Q: What does r2SCAN give for In2Au6Ge [C2/m, No. 12]?
A: The E_f is -0.06 eV/atom.

Q: What does PBEsol give for LiAgHgSiS4 [Pc]?
A: The atomic volume is 21.1 Å³/atom.